DFT results

La3Mn2As2F7 (space group Imm2) was studied in DFT-PBE, where its magnetic moment equals 0.0 Bohr magnetons per atom. LiMn2ReO6 (space group R3) was studied in PBE+U, where its formation energy per atom equals -2.1 eV atom⁻¹.